DFT results

Rh_Zr in a-ZrB2, mean value over the sites sampled; PBEsol on r2SCAN geometries (remark: not checked against measurements; a learned potential made the glass; some hops differ from the host atom's; sites were chosen for an easy hop of the host's atom); binding energy to a neighbouring Zr vacancy (positive if they attract): 0.17 eV; activation energy of the vacancy hop relative to Zr's own (barrier difference less binding): -0.15 eV